DFT results

compound; space group; system; functional; remark; result
amorphous InGaZnO4 of low density (5.53 g/cm³); -; "Ga atom (bonded to 4 O; 3.75 Å from the defect) at interstitial H (charge +1; as a hydroxyl; nearest metals Ga at 2.4 Å, In at 2.7 Å, Ga at 2.8 Å, Zn at 2.9 Å and Ga at 2.9 Å)"; LAK on r2SCAN geometries; "such values missed their lab check; a learned potential made the glass"; ⁷¹Ga C_Q -10.8 MHz
the reaction CCCHCHCC* → CCHCHCC* + C* on Al/Ni-terminated NiAl(110); -; -; harmonic transition-state theory on optB88-vdW//rev-vdW-DF2; the same calculation in rev-vdW-DF2 missed its lab check on barriers; "log10(kf/s⁻¹) at 200 °C -6.3; log10(kf/s⁻¹) at 300 °C -3.0; log10(kf/s⁻¹) at 400 °C -0.7; log10 kb (s⁻¹ per site, unit coverages) at 300 °C 1.6"
the aqueous equilibrium [In(C6H5N3)(H2O)5]³⁺ + H2O ⇌ [In(C6H4N3)(H2O)6]²⁺ + H⁺; -; ligand, in any protonation state: benzotriazole; ωB97M-V/C-PCM//B3LYP-D4 with no outer waters and a literature proton hydration energy; the same calculation in ωB97M-V/SMD missed its lab check; pKa (25 °C) -4.2
hexagonal MoP (molybdenum monophosphide); P6̄m2, No. 187; free-standing (0001) slab, 1.43 nm thick,, 9-atomic-layer slab, Mo termination on both surfaces, 300 K, current ∥ [112̄0]; RPBE on rescaled r2SCAN geometries; not checked against measurements; "width-normalised ballistic conductance for a chemical potential shift of -0.2 eV 13.6 G₀/nm; width-normalised ballistic conductance for a chemical potential shift of -0.1 eV 12.2 G₀/nm; width-normalised ballistic conductance for a chemical potential shift of +0.1 eV 10.0 G₀/nm; width-normalised ballistic conductance for a chemical potential shift of +0.2 eV 10.8 G₀/nm"
H-covered Ge(001)-2×1; -; "reaction PH3(g) + H* → PH2* + H2(g) (exchange with a surface group; the two bonds swap partners) at a surface Sn atom next to Ge, 2.56 nm² cell"; r2SCAN+rVV10; not checked against measurements; "adsorption energy before reaction, E(adsorbed) − E(separated) -0.19 eV; reaction energy from separated reactants to separated products -0.43 eV; energy of reaction from isolated reactants to adsorbed products, before any product desorbs -0.48 eV; energy required to desorb the gaseous product 0.04 eV"
Ce-alloyed polar Pca2₁ ZrO₂ with Ce on 6.25% of cation sites; -; (111) thin film, in-plane biaxial strain -3%, one Zr₃₀Ce₂O₆₄ quasirandom supercell, homogeneous ferroelectric switching along the Pbcm path in which O²⁻ penetrates the cation planes; r2SCAN+rVV10; -; "average volume per cation in the transition-state structure 32.63 Å^3; calculated energy band gap (at the transition state) 2.45 eV"
one Au adatom on unsupported graphene with a double vacancy whose 4 dangling bonds are each capped by one H; -; as adsorbed; r2SCAN+rVV10; -; "QTAIM charge of Au -0.08 e; local magnetic moment on the Au atom from Hirshfeld partitioning 0.39 μ_B; net spin moment 1 μ_B; shortest gold–carbon distance 2.12 Å"
Al(N(CH₃)₂)Cl₂* on Al/Sc-terminated Al₃Sc(111); -; -; rev-vdW-DF2; this method missed its lab check; "adsorption energy E_ads (negative = bound) -2.03 eV; formation energy w.r.t. Al(s) + CH₄(g) + NH₃(g) + HCl(g) + H₂(g) -2.57 eV"
bulk LiF; Fm-3m; etch reaction LiF(s) + CH3CN(g) → LiF(CH3CN)(g); HSE06-D3(BJ)//r2SCAN+rVV10; only r2SCAN+rVV10 has a lab check's verdict; overall reaction energy per atom removed 2.25 eV
alpha-quartz silicon dioxide; P3₂21, No. 154; P(Si)–Oᵢ center, charge +1, C1 symmetry, atom: the defect's P, with 4 O as neighbours; DFT (r2SCAN); -; "largest eigenvalue of the on-site force-constant matrix (all other atoms held fixed) 73.1 eV/Å²; intermediate principal value of the onsite force-constant tensor Φii (all other atoms clamped) 70.7 eV/Å²; smallest eigenvalue of the on-site force-constant matrix with all other atoms held fixed 54.4 eV/Å²"
perovskite LaPdO₃; -; r2SCAN-relaxed structure, c < a < b; LAK + Boltzmann transport with a constant relaxation time; "the same calculation in r2SCAN missed its lab check on Hall coefficients for a constant mean free path; the mean Hall coefficient's sign depends on the scattering that is assumed; so anisotropic that a polycrystal's value can lie far from the mean"; "ordinary RH at 295 K (H ∥ a, low-field limit, negative if electron-like) -0.701 ×10⁻¹⁰ m³/C; ordinary Hall coefficient for B ∥ b and ωcτ ≪ 1 at 295 K (RH < 0 for electrons) 2.24 ×10⁻¹⁰ m³/C; RH (ordinary, B → 0, B ∥ c, T = 295 K, negative if electron-like) -0.069 ×10⁻¹⁰ m³/C; low-field ordinary Hall constant at 295 K, averaged over field directions (positive if hole-like) 0.489 ×10⁻¹⁰ m³/C"
Zn(C2H5)Cl adsorbed on Ir(111); -; -; rev-vdW-DF2; "this method missed its lab check on binding energies; a bond is so stretched that an adsorbate may be little more than its pieces; some starts fell apart, so it may be short-lived"; "harmonic Gibbs free energy of adsorption at 10 Pa and 200 °C -0.42 eV; harmonic Gibbs free energy of adsorption at 10 Pa and 300 °C -0.19 eV; harmonic Gibbs free energy of adsorption at 10 Pa and 400 °C 0.04 eV"